formula; system; functional; remark; on-site force constant of Li along the softest direction [eV/Å²]; on-site IFC of Li (intermediate axis) [eV/Å²]; on-site force constant of Li along the stiffest direction [eV/Å²]
zinc blende carborundum; Li_C, defect charge +1, spin moment 2 μ_B, off-center Li in a vacancy-interstitial-like configuration; PBEsol; "from a small supercell, whose images affect the defect strongly; rough, as an atom is too loosely held to be harmonic; sensitive to a small gap between the defect's levels"; 6.2; 11.2; 11.6